DFT results

NaNbS2 (R3m) by HSE06 → calculated band gap 1.15 eV
CuPO2F2 (C2/m) by r²SCAN+rVV10 → formation energy -2.06 eV/atom
LiGe (I4mm) by r²SCAN, from the Fermi surface → mean plasma frequency 8.49 eV
Na2MgP (P4/nmm) by PBEsol → phonon-limited resistivity at 300 K 15.5 μΩ cm
NaAu (Pm-3m) by r2SCAN → density 8.79 g/cm³, energy above competing phases 79 meV/atom, cohesive energy 2.52 eV/atom, states at Fermi level 0.17 per eV per atom
Rb3Ta2AsS11 (Cc) by DD-r²SCANH with spin-orbit coupling → excess of the least direct gap over the band gap by DD-r2SCANH 0.08 eV
TlLuS2 (R-3m) by HSE06 → calculated least direct gap 3.25 eV
TiNbRu2 (Pm-3m) by PBEsol → density 9.64 g/cm³, states at Fermi level 0.82 per eV per atom
SrGeOSe2 (P212121) by Boltzmann equation in r²SCAN → mean lattice thermal conductivity at 300 K by the Boltzmann equation in r2SCAN 1.06 W/(m K)
LiMg4Sb2As (R-3m) by r2SCAN → formation energy -0.63 eV/atom
BaSbF (P4/nmm) by r²SCAN+rVV10 → net magnetic moment 0.00 μB/atom
TlIBr2 (R-3m) by DD-r²SCANH with spin-orbit coupling → excess of the least direct gap over the band gap by DD-r2SCANH 0.34 eV
Na2MgSnTe4 (I-42m) by HSE06 → calculated least direct gap 1.34 eV
Heusler HoPd2Pb by r²SCAN, at 300 K with vibrations → volume at 300 K with vibrations by r2SCAN 20.11 Å³ per atom
Y2Ir2C (Pmmm) by r²SCAN+rVV10 → calculated band gap 0.00 eV
HgAl2O4 (Fd-3m) by HSE06 → calculated least direct gap 2.95 eV, calculated band gap with spin-orbit coupling 2.86 eV, density 7.03 g/cm³, energy above competing phases 92 meV/atom